DFT results

formula & space group & system & method & remark & ionization potential [eV] \\
\hline
InSbSe & Cm & isolated sheet, thickness 1 layer & mTASK & doubtful: the run may have ended in a false, metastable or unconverged electronic or spin state & 5.33 \\